Calculated properties

At the ωB97M-V/SMD//B3LYP-D4 level, hydrolysis of the Ge–O bond of Ge(OH)3-OSiH3 (a cluster model of SiGe oxide) in aqueous solution (no added explicit waters, c(etchant) = 1 mol dm⁻³, adduct-free direct pathway) (remark: this method missed its lab check) shows a gas-phase electronic energy term in the Gibbs free energy barrier ΔG‡ at 25 °C of 52.9 kJ/mol, a solvation part of ΔG_act (continuum model, T = 25 °C) of 21.7 kJ/mol, a contribution of the zero-point energy change to the free energy of activation at 25 °C of 1.5 kJ/mol, a finite-temperature enthalpy correction to the Gibbs free energy barrier (without ZPVE) at 25 °C of -4.7 kJ/mol and a −TΔ‡S (25 °C) of 35.0 kJ/mol.
According to HSE06 on r2SCAN geometries, an O atom (bonded to 2 In and 1 Ga; 3.22 Å from the defect) at an O vacancy holding one H (charge -1; as H on metal; the missing O was bonded to 1 In, 1 Ga and 2 Zn; nearest metals Zn at 1.8 Å, Zn at 1.9 Å, Ga at 2.1 Å, In at 2.4 Å and In at 3.4 Å) in amorphous In-Ga-Zn oxide (In:Ga:Zn = 2:3:1) (remark: such values missed their lab check; a learned potential made the glass; metals trap two of the electrons, and in HSE06 such forms are almost never as stable as charge +1) has a ¹⁷O C_Q of 5.86 MHz.
According to ωB97M-V//ωB97X-D3(BJ), dissociative electron attachment to gas-phase WCl5(NiPr2) yielding Cl⁻ and WCl4(NiPr2) (remark: not checked against measurements; far from the other functionals) has a reaction threshold energy from thermochemistry at 0 K of -1.95 eV.
At the BEEF-vdW on rescaled rev-vdW-DF2 geometries level, subsurface H_i in Mo(100) (1.3 H atoms/nm², lowest-energy site 2.15–4.3 Å below the surface) shows an E_abs = E(host + H) − E(host) − ½ E(H2, gas) of 0.63 eV.
At the r2SCAN with HSE06 band edges + a polaron self-interaction correction level, potassium incorporated on the aluminum sublattice (K_Al) in GaAl3P4 (space group No. 215) (alloy with ordered site occupancies) (remark: a charge may not be stable; such peaks were too low in GaN) shows an emission peak energy for radiative electron capture in charge state -1 of 0.48 eV.
At the HSE06 on r2SCAN geometries level, 3C-SiC (F-43m) with Se on 6.25% of the C sites (3.0×10²¹ cm⁻³) (periodic array of neutral dopants, at the undoped r2SCAN lattice, no spin-orbit coupling) (remark: not checked against measurements) shows a VBM shift upon doping, with host-core alignment of -0.143 eV, a valence-band-edge spectral weight after doping of 97 %, a Se character at the top of the valence band of 8.4 %, a doping-induced conduction band edge shift (aligned at the host cores) of -0.456 eV, a retained spectral weight at the conduction band minimum (CBM) of 98 % and a Se contribution to the conduction band minimum of 4.5 %.
According to LDA, a bilayer of boron phosphide on WSSe (S-W-Se from the bottom) sliding from AbA Bc to AbA Ca stacking (stacking written from the bottom layer up, anion sites capitalized, lattice mismatch fully accommodated by strain) (remark: not checked against measurements; only one of the two stackings is stable, so it can't switch) has a Δ(V_vac,top − V_vac,bottom) of 58.9 mV and a switchable out-of-plane polarization P_2D (half the absolute change in dipole per area) of 0.261 pC/m.
According to optB88-vdW//rev-vdW-DF2, Rh(MeCp)(chd) adsorbed on Rh(211) precovered with 7.9 NH per nm² (1.78 nm² cell, chd: 1,3-cyclohexadiene) (remark: a rough estimate, and no saddle) has an E_barrier for adlayer penetration, from the gas phase of -0.12 eV.
According to harmonic transition-state theory on rev-vdW-DF2, the reaction Ru(tmm)(CO)3* → Ru(CO)3* + tmm* on Ru(10-15) precovered with 11.8 H per nm² (1.69 nm² cell, tmm: trimethylenemethane) (remark: this method missed its lab check on clean surfaces' barriers; a ligand is bound by another atom than usual; may be too fast, as any rise to the separated fragments isn't counted) has a log10 of the forward rate constant in s⁻¹ at 200 °C of 5.4, a log10 of the forward rate constant in s⁻¹ at 300 °C of 6.9 and a log10 of the forward rate constant in s⁻¹ at 400 °C of 7.9.
According to HSE06, V_O defect in the interface region of a-La2O3 on a-SiO2 (0.3 Å into the amorphous SiO2 from interface 1, total charge 0, reaction: the O vacancy + H2 → 2 H on its cations) (remark: one path at one site in one model; may include a change elsewhere in the stack; not checked against measurements) has a forward energy barrier of 0.06 eV, an energy of the transition state relative to the final state of 1.02 eV and an energy of the final state relative to the initial state of -0.96 eV.
According to HSE06-D3(BJ)//r2SCAN+rVV10, the etch step (*C)2Si(OH)2 + H2O(g) → (*C)Si(OH)3 + *CH (H2O breaking the Si-C back bond; once the site has reacted with 1 H2O) on (0001) face of 4H-SiC with one hydrogen atom bonded to every surface silicon atom (in-plane cell area of 0.98 nm²) (remark: not checked against measurements; on the hexagonally stacked one of this polytype's two terraces) has an energy of adsorption before reaction (negative = favourable) of -0.39 eV and a product energy minus the sum of the isolated reactant energies of -0.43 eV.
At the r2SCAN ΔSCF on r2SCAN+rVV10 geometries level, a B atom (bonded to 3 Cl, and to F of the surface) of intact adsorbed BCl3 on F/AlN(0001) at θ = 0.75 F per surface Al (adsorbed at an areal density of 1.00/nm²) (remark: not checked against measurements; the slab has an unscreened polarization field; a bond of the surface opens) shows a XPS chemical shift of B 1s vs. B bonded to 3 Cl in BCl3(g) of 0.48 eV, an initial-state B 1s chemical shift referenced to B bonded to 3 Cl atoms in the free BCl3 molecule of 1.71 eV and a final-state relaxation contribution to the B 1s chemical shift from boron bonded to 3 chlorine atoms in the free BCl3 molecule of -1.23 eV.
At the transition-state theory with Eckart tunneling on r2SCAN-D4//ωB97X-D3(BJ) level, the bimolecular gas-phase exchange SnCl2 + SiF4 → SnClF + SiClF3 (remark: not checked against measurements) shows a log₁₀[k∞(100 °C)/(cm³ molec⁻¹ s⁻¹)] of -22.3, a log₁₀[k∞(200 °C)/(cm³ molec⁻¹ s⁻¹)] of -20.5, a log₁₀[k∞(300 °C)/(cm³ molec⁻¹ s⁻¹)] of -19.4 and a log₁₀[k∞(400 °C)/(cm³ molec⁻¹ s⁻¹)] of -18.6.
At the HSE06 level, a zinc vacancy paired with nitrogen incorporated on the oxygen sublattice (V_Zn–N_O) in wurtzite ZnO (space group No. 186) (total magnetization (μB): 1 for q = 0, 2 for q = -1, metastable minimum for q = 0) (remark: one charge is never the lowest (negative U); may be a broken-symmetry spin state; such values missed their lab check) shows a PL FWHM (0 K, electron capture, initial charge 0) of 0.44 eV.
At the ωB97X-D3(BJ) level, the gas-phase oxidative-addition pathway from Pt(CH2CHCH2)2 + SiH4 to PtH(CH2CHCH2)2(SiH3) shows a Hirshfeld charge on Pt in the product of 0.34 e.
At the RPBE on rescaled r2SCAN geometries level, a freestanding 0.42 nm (110) film of OsAl (space group No. 221) (2-layer slab at 300 K, current in the [001] direction) (remark: not checked against measurements) shows a ballistic Landauer conductance per width of 8.22 G₀/nm, a specific ballistic conductance Gb/A of 1.49 ×10¹⁵ S/m², a per-area ballistic conductance ratio (G/A)/(G/A)_bulk of 1.21 and an electrical conductivity normalized to the bulk value for the same constant relaxation time of 0.936.
At the r2SCAN on r2SCAN+rVV10 geometries level, a Si atom (bonded to 2 N and 2 C) of intact adsorbed SiMe2(NMe2)2 on pristine tantalum (110) substrate (adsorbed at an areal density of 0.81/nm²) (remark: at best metastable, as a reacted form is lower) shows a ground-state Bader charge of Si of 2.87 e, a net Bader charge of the core-ionized silicon atom, core-hole charge included of 2.21 e and an adsorbate Bader electron gain in the core-hole state (overstates charge transfer) of 0.51.
According to HISS, interstitial H near the interface of SiO2 on Si0.5Ge0.5(001) strained to Si (4.0 Å into the Si0.5Ge0.5 from interface 2, bonded to 2 Si at charge +1, bonded to 1 Si at charge -1) (remark: one site in one model; a metastable level in HSE06; its depth differs with its charge; the same calculation in HSE06 missed its lab check) has an ε(+1/0) − E_VBM, Si0.5Ge0.5 of 0.80 eV.
At the r2SCAN level, an O atom (bonded to 2 In and 1 Zn; 3.62 Å from the defect) at an O vacancy (charge +2; the missing O was bonded to 2 In and 2 Zn; nearest metals Zn at 2.3 Å, In at 2.3 Å, In at 2.3 Å, Zn at 2.8 Å and Zn at 3.2 Å) in amorphous InGaZnO_x (In/Ga/Zn molar ratio 1/1/2) (remark: not checked against measurements; a learned potential made the glass; without the cell's charged background, about 0.2 eV higher per unit of positive charge; with the core hole its sign may differ) shows an O 1s XPS binding energy shift (initial-state approximation) referenced to the mean of all O sites in the defect-free film of -0.35 eV and an initial-state chemical shift of the O 1s XPS binding energy from the same atom's defect-free value of 0.24 eV.
According to PBEsol on HSE06 geometries, a hydrogen interstitial paired with oxygen incorporated on the phosphorus sublattice (H_i–O_P) in ZB InP (charge +1, spin 1/2, about C3v symmetry, nucleus: In with 1 O at 2.39 Å, 3 P at 2.52 to 2.55 Å and 1 H at 2.70 Å, 2.7 Å from the atom with the most spin, mean of 3 alike) (remark: this charge is never the stable one) has a spin density integrated over the atom's Voronoi cell of 0.027 electrons.
According to PBEsol on HSE06 geometries, a copper interstitial paired with magnesium incorporated on the aluminum sublattice (Cu_i–Mg_Al) in alpha-Al2O3 (space group No. 167) (charge +1, spin 1/2, about C1 symmetry, nucleus: O with 4 Al at 1.90 to 2.08 Å and 1 Cu at 2.09 Å, 2.09 Å from the atom with the most spin) has a ¹⁷O hyperfine coupling (Axx + Ayy + Azz)/3 of 3.11 MHz, a ¹⁷O anisotropic HFCC A_aniso (A∥ = A_iso + 2A_aniso) of -0.60 MHz, a ¹⁷O NQCC of 1.94 MHz and a spin density integrated over the atom's Voronoi cell of -0.003 electrons.
According to ωB97M-V with measured sublimation enthalpies, the reaction Ni(Me-amd)2(g) + 2 Al(CH3)3(g) → Ni(s) + 2 Al(Me-amd)(CH3)2(g) + C2H6(g) (Me-amd: N,N'-dimethylacetamidinate) (remark: this method missed its lab check) has an enthalpy of reaction at 298 K of -4.80 eV.
According to rev-vdW-DF2, an ordered monolayer of the thiol C12H10S (R-SH → RS* + ½ H2, R = biphenyl-4-yl) on pristine (0001) facet of Co (areal density 4.76 nm⁻², 2-molecule supercell) (remark: this kind of calculation missed its lab check) has a SAM thickness (uncoated surface's top atom to molecules' top atom, H atoms excluded) of 10.4 Å.
According to r2SCAN, Mg substituting for Sc at the Σ5 (310)[001] symmetric tilt grain boundary in L1_2-Al3Sc (solute swapped for a Sc atom 2.2 Å from the plane of the boundary, one per 1.06 nm² of boundary area) (remark: not checked against measurements) has an E_seg relative to a substitutional site in bulk Al3Sc (negative if bound) of -0.44 eV.
According to PBEsol ΔSCF on HSE06 geometries, an O atom (bonded to 3 Al at 1.77 to 1.80 Å; 2.2 Å from the defect's centre; 2.7 Å into the amorphous Al2O3 from the interface) at an O vacancy (charge +2; 1.7 Å into the amorphous Al2O3 from the interface) in a stack of Al2O3 on cation-terminated In0.5Ga0.5As(001) (remark: atoms' shifts narrowly missed their lab check; one small model of the interface; the alloy is an ordered stand-in) has a ΔEB(O 1s) referenced to the average line position inside the a-Al2O3 layer without the defect of 1.17 eV, a ΔE_init(O 1s) relative to the mean binding energy inside defect-free a-Al2O3 of 1.21 eV and a final-state shift ΔEFS(O 1s) vs. the mean line inside a-Al2O3 without the defect of -0.04 eV.
According to binary-encounter-Bethe (BEB) theory on G0W0 levels//ωB97X-D3(BJ), gaseous N2H2 (name: diazene) (remark: this method missed its lab check) has a total electron ionization (EI) cross-section maximum of 4.32 Å².
At the r2SCAN+rVV10 level, a germanium dangling bond back-bonded to three germanium atoms near the interface of GeO2 with Ge(001) (1.5 Å into the Ge from interface 2, total charge 0, reaction: Ge• + NH3 → Ge-NH2 + H) (remark: one path at one site in one model; the bonds that change differ from those named; the released atom ends up bonded, not free; an end point may not be fully relaxed; may include a change elsewhere in the stack; not checked against measurements) shows an energy of the transition state relative to the final state of 1.04 eV.
At the HSE06 level, titanium incorporated on the indium sublattice paired with magnesium incorporated on the indium sublattice (Ti_In–Mg_In) in bixbyite In2O3 (charge +1, spin 1/2, on the In site with 6 O at a mean 2.18 Å and the In site with 6 O at a mean 2.19 Å, about C1 symmetry, nucleus: Ti with 6 O at 1.93 to 2.06 Å, part of the defect, 1.93 Å from the atom with the most spin) (remark: a lower, rearranged state exists) shows a spin density integrated over the atom's Voronoi cell of -0.052 electrons, a s contribution to the site's PAW-sphere spin magnetisation of -0.003 electrons, a p-orbital spin population in the atom's PAW sphere of -0.003 electrons and a d-orbital spin population in the atom's PAW sphere of -0.052 electrons.
At the optB88-vdW on rev-vdW-DF2 geometries level, an ordered monolayer of the carboxylic acid C12H24O2 (R-COOH → RCOO* + H*, R = undecyl, H* on a surface anion) on bare TiO2(110) in the rutile structure (areal density 2.61 nm⁻², 1-molecule supercell) (remark: not checked against measurements; sensitive to the slab's thickness) shows a grafting energy per molecule from the vapour onto the ungrafted surface (favourable when negative) of -2.96 eV.
At the RPBE level, RuO2 (space group No. 136) (rutile-type, pulled along [001] with all other stress components at zero) (remark: not checked against measurements; in r2SCAN an instability sets in before the peak) shows an engineering strain at the peak of the tensile stress–strain curve of 18.9 %.
According to LAK on r2SCAN geometries, a Zn atom (bonded to 3 O and 1 H; to 4 O without the defect; 1.65 Å from the defect) at interstitial H (charge -1; as H on metal; nearest metals Zn at 1.6 Å, Zn at 1.7 Å, In at 3.3 Å, Zn at 3.5 Å and In at 3.6 Å) in amorphous indium zinc oxide with an atomic In:Zn ratio of 1:1 (remark: such values missed their lab check; a learned potential made the glass; usually not the lowest form at this charge) has a ⁶⁷Zn C_Q of -18.3 MHz.
At the r2SCAN+rVV10 on rev-vdW-DF2 geometries level, an ordered monolayer of the sulfonic acid C12H26O3S (R-SO3H → RSO3* + ½ H2, R = dodecyl) on bare Ir(111) (5.24 molecules per nm², 1 per cell) (remark: this kind of calculation missed its lab check; such changes were mostly too negative) shows a WF shift vs. uncoated substrate of -3.49 eV.